Simulation summary

compound; space group; case; functional; remark; result
zirconium niobium carbide (ZrNbC₂); R3̄m; neutral vacancy on the Nb sublattice (V(Nb)), calculated in a cell of 28 atoms; PW91; -; DOS within ~0.4 eV of E_F 0.276 states/eV per atom
yttrium scandium boride (YSc₃B₈); P6/mmm; neutral interstitial C atom (Cᵢ), calculated in a cell of 24 atoms; PBEsol; -; DOS within ~0.4 eV of E_F 0.287 states/eV per atom
La₇Sc intermetallic; P6̄m2; -; PBEsol; -; "DOS within ~0.4 eV of E_F 1.684 states/eV per atom; G_VRH 15.51 GPa; VRH Young's modulus 39.62 GPa; maximum zone-centre vibrational frequency of the computational cell 125.0 cm-1; ν (Hill average) 0.277; longitudinal sound speed in the polycrystalline material 2.801 km/s"
AuCd₃ intermetallic; Pm3̄m; Ga substituting for Au (Ga(Au)), on 1 of 8 sublattice sites; PBE; -; DOS within ~0.4 eV of E_F 0.278 states/eV per atom
PtPd₃Ge₂Si₂; Pm; -; LDA; -; DOS within ~0.4 eV of E_F 0.270 states/eV per atom
PbCdTe2; R-3m; -; PBE; doubtful; DOS within ~0.4 eV of E_F 0.135 states/eV per atom
Ta2Nb3N5; P-6m2; neutral Nb-on-Ta antisite, 40-atom cell; PBEsol; -; DOS within ~0.4 eV of E_F 0.105 states/eV per atom
titanium tungsten carbide (TiWC₂); R3̄m; -; r2SCAN; -; DOS within ~0.4 eV of E_F 0.302 states/eV per atom
barium lead niobium oxide (BaPbNb₂O₆); P4/mmm; neutral vacancy on the O sublattice (V(O)) (site 2 of 2), calculated in a cell of 30 atoms; RPBE; -; DOS within ~0.4 eV of E_F 0.320 states/eV per atom
LuThAl₆ intermetallic; P6̄m2; neutral vacancy on the Al sublattice (V(Al)) (12-fold site), calculated in a cell of 24 atoms; PBEsol; -; DOS within ~0.4 eV of E_F 0.397 states/eV per atom
FeB-type TiSi; Pnma; -; PBEsol; -; DOS within ~0.4 eV of E_F 0.422 states/eV per atom
Zr₂CN; P3̄m1; neutral vacancy on the C sublattice (V(C)) (site 1 of 2), calculated in a cell of 36 atoms; PBEsol; -; DOS within ~0.4 eV of E_F 0.275 states/eV per atom
Ti3MoSe4Te3S; Pm; -; SCAN; -; DOS within ~0.4 eV of E_F 0.538 states/eV per atom
ordered Ba₀.₅Sr₀.₅Ga₁.₅Al₀.₅; P3m1; -; revPBE; -; DOS within ~0.4 eV of E_F 0.557 states/eV per atom
Si2CGe; R3m; Al substituting for Si (3-fold site), under +0.5% of biaxial strain in the (0001) plane (on the ordered crystal's own axes), 12.5% Al; r2SCAN; -; DOS within ~0.4 eV of E_F 0.108 states/eV per atom
In₂Fe₂CSe; P4mm; Sb substituting for Se (Sb(Se)), on 1 of 4 sublattice sites; PBEsol; -; DOS within ~0.4 eV of E_F 0.637 states/eV per atom